With ωB97X-D3(BJ), we obtain for the gas-phase oxidative addition WCp2 + H2S → WHCp2(SH) a q_Hirshfeld(W) in the first reactant of 0.20 e, a length of the reacting S–H bond in the second reactant of 1.34 Å, a MBO of the reacting S–H bond in reactant 2 of 0.99 and a Hirshfeld partial charge on the S atom of the second reactant of -0.13 e.